{"formula": "Y3Ga2SnGe", "sg": "Cm", "xc": "HSEsol", "volume [Å3/atom]": 22.7}
{"formula": "orthorhombic Ni1 Pt3", "sg": "Pmmm", "case": "Co incorporated on the Ni sublattice (Co_Ni), 1 in 8", "xc": "DFT (PBEsol)", "unit cell dimension a [Å]": 2.720, "b lattice parameter [Å]": 3.779, "c lattice constant [Å]": 5.462, "mean distance between the dopant and its 12 nearest neighbours [Å]": 2.683, "change in average atomic volume [%]": 0.129}
{"formula": "trigonal S1 Se2 Sr3", "sg": "P-3m1", "xc": "vdW-DF3-opt1", "remark": "doubtful: it includes the strain energy of another functional's geometry", "formation energy per atom [eV per atom]": -2.25}
{"formula": "cubic C1 V3 Zr3", "sg": "Fd-3m", "case": "Si incorporated on the C sublattice (Si_C), 1 in 4", "xc": "HISS", "density of states within about 0.4 eV of the Fermi energy [states/eV per atom]": 0.760}